Computed values

(311) TaAg3Se4 surface [#215]
functional: r2SCAN+rVV10
remark: may be polar
surface energy: 0.6 J/m2

(210) OsW2B2 surface [#58]
functional: r²SCAN
work function: 5.0 eV

AlCd2CuS4 [#82]
functional: r2SCAN+rVV10
net magnetic moment: 0.0 μB/atom

PtBiSe [#198]
functional: GGA-PBEsol
phonon-limited resistivity at 300 K along the best direction: 43.13 μΩ cm
ratio of the highest to the lowest resistivity by direction: 1.00
phonon-limited resistivity at 77 K by Ziman's formula: 8.70 μΩ cm
rise of the phonon-limited resistivity with temperature at 300 K: 0.347 % per K
Drude lifetime of the electrons at 300 K: 9.1 fs
plasma energy in PBEsol: 3.53 eV

(21-30) Tb surface [#194]
functional: r2SCAN+rVV10
surface energy: 1.2 J/m2

In3PtCa3Ge2 [#189]
functional: r²SCAN
formation energy: -0.8 eV/atom

Zr4AlN3 [#194]
functional: GGA-PBEsol
density: 6.47 g/cm³
energy above competing phases: 4 meV/atom
states at Fermi level: 0.23 per eV per atom

Cd8Pt4Na [#139]
functional: r²SCAN
formation energy: -0.4 eV/atom

MgNi5As2 [Immm]
functional: r²SCAN
formation energy: -0.3 eV/atom

alpha-berlinite (AlPO4), (01-11)-oriented surface
functional: r²SCAN
surface energy: 1.2 J/m2

Bi2Mg2La [#164]
functional: r²SCAN
width of the hyperbolic range of photon energy: 0.43 eV
chroma C*: 3
lightness L*: 71
redness a*: -1
yellowness b*: 3
least plasma energy over polarisations: 1.08 eV

Y3TeSe3 [#214]
functional: r²SCAN
volume: 29 Å³/atom

Ga6Zr5Sc5 [#38]
functional: r²SCAN
density: 5.58 g/cm³
energy above competing phases: 16 meV/atom
cohesive energy: 4.68 eV/atom
states at Fermi level: 0.73 per eV per atom

monoclinic ScBiO3
functional: r2SCAN with the gap of HSE06, with independent particles
film's extinction coefficient k at 365 nm: 0.00
film's refractive index n at 365 nm: 2.51

hexagonal PdTe
functional: r2SCAN, intrinsic part, bands filled at 300 K
spin Hall conductivity in r2SCAN with the spin along its own flow: 52 ħ/e S/cm
spin Hall conductivity in r2SCAN: 52 ħ/e S/cm

GaNa2KS3 [#14]
functional: r²SCAN
remark: without LO-TO splitting
highest zone-center phonon frequency: 390 cm-1